Simulation summary

| Crystal | Space group | System | Method | Result |
|---|---|---|---|---|
| Al4CdMgO8 | F-43m | - | PBEsol+D4 | shear modulus (VRH average) 80.65 GPa; modulus of elasticity (Hill average) 212.3 GPa; highest zone-center phonon frequency of the computed cell 815.3 cm-1; ν (Hill average) 0.316; polycrystalline P-wave velocity 8.210 km/s; polycrystalline shear wave velocity 4.255 km/s |
| Cd2HgS2Te | P3m1 | - | PBEsol+D3 | volume per atom 27 Å^3/atom |
| SnHfTi2 | Cmcm | - | r2SCAN | volume per atom 19 Å^3/atom |
| Ni4AuPdRh2Ge4 | I4mm | +1.6% (001) biaxial strain, out-of-plane dimension fixed | r²SCAN+SOC | density of states N(E) averaged over approximately E_F ± 0.4 eV 0.331 states/eV per atom; ΔE vs. the undeformed cell 8.114 meV per atom; direction-averaged in-plane stress σ_ip (positive for tension) 5.786 GPa |